1. MgY$_{3}$Sc$_{3}$Se$_{8}$ [R$\bar{3}$m, No. 166]: DFT (r2SCAN) average DOS within approximately ±0.4 eV of the Fermi level 0.302 states/eV per atom